r²SCAN gives the (100) face of LiTiO$_2$ in I4$_1$/amd (4.1-Å-thick slab) a surface energy of 1.07 J/m².

GGA-PBEsol gives the (11-20) surface of CsCd4P3 in R-3m (4.3 Å film) a surface energy of 0.41 J/m².

DFT-LDA predicts that the (010) face of ferroelectric orthorhombic HfO$_2$ (5.1-Å-thick slab) (remark: doubtful: it includes the strain energy of another functional's geometry) has a surface energy of 1.94 J/m².

GGA-PBE predicts that the (100) surface of HfSnO4 in Cmmm (13.7 Å film) has a surface energy of 0.88 J/m².

GGA-PBEsol gives the (101) surface of tetragonal BaNi2As2 in I4/mmm (11.6 Å film) a surface energy of 0.78 J/m².

DFT-LDA predicts that the (010) face of FeCoNi in Imm2 (7.0-Å-thick slab) has a surface energy of 3.07 J/m².

rev-vdW-DF2 predicts that the (110) face of sphalerite (ZnS) (9.5-Å-thick slab) (remark: doubtful: it includes the strain energy of another functional's geometry) has a surface energy of 0.61 J/m².

SevenNet-l3i5 (machine-learned potential) predicts that the (100) surface of Au3In in Pmmn (9.4 Å film) has a surface energy of 0.49 J/m².

WC predicts that the (100) surface of HfCoNiSi2 in I-4m2 (7.4 Å film) (remark: doubtful: it includes the strain energy of another functional's geometry) has a surface energy of 2.54 J/m².

r²SCAN gives the (110) face of HfSnS$_4$ in Imma (5.1-Å-thick slab) a surface energy of 0.43 J/m².

GGA-PBEsol predicts that the (11-20) surface of MgCdSe2 in P3m1 (10.7 Å film) has a surface energy of 0.38 J/m².

GGA-PBEsol gives the (101) face of SrCo$_2$As$_2$ in I4/mmm (7.4-Å-thick slab) a surface energy of 1.04 J/m².

GGA-PBE predicts that the (11-20) face of InGaAsSb in R3m (4.4-Å-thick slab) has a surface energy of 0.35 J/m².

r²SCAN predicts that the (11-20) face of CdSiNSb in P3m1 (7.8-Å-thick slab) has a surface energy of 0.41 J/m².

DFT-LDA predicts that the (100) face of In$_4$GaAs$_2$Bi$_3$ in I-4m2 (4.6-Å-thick slab) (remark: doubtful: it includes the strain energy of another functional's geometry) has a surface energy of 0.40 J/m².

DFT-LDA predicts that the (010) face of ordered Hf$_{0.5}$Ti$_{0.5}$Si in P2$_1$/m (7.4-Å-thick slab) (remark: doubtful: it includes the strain energy of another functional's geometry) has a surface energy of 2.23 J/m².